DFT results

Compound, Symmetry, Functional, Density of states within about 0.4 eV of the Fermi level [states/eV per atom]
L21 AlCu2Ti, -, rev-vdW-DF2, 0.452
Al3Pt12Nb, "P4/mmm, no. 123", HISS, 0.342